Calculations on the complex formed by a Hf-on-Al substitution and a N vacancy defect in 2H-AlN (charge +1, spin 1/2, about Cs symmetry, nucleus: N with 4 Al at 1.87 to 1.90 Å, 3.61 Å from the atom with the most spin, mean of 2 alike) with HSE06 yield an isotropic ¹⁴N hyperfine coupling a of 17.1 MHz, an axial ¹⁴N hyperfine coupling b (A∥ = a + 2b) of 2.86 MHz, a quadrupole coupling eQVzz/h of ¹⁴N of -0.14 MHz, a field-gradient asymmetry η of 0.86, a net spin on the atom (in its Voronoi cell) of 0.060 electrons and a net s spin on the atom (in its PAW sphere) of 0.006 electrons.